Computed values

Crystal & Symmetry & Case & Theory & Remark & (-2/-1) level's depth below the conduction band minimum [eV] \\
\hline
GeSi$_3$ & P$\bar{4}$m2 & substitutional Ca on the Ge site (Ca$_{\mathrm{Ge}}$), alloy with an ordered atomic arrangement & DD-RSH-CAM & a charge may not be stable; may be too deep; this method missed its lab check & 0.12 \\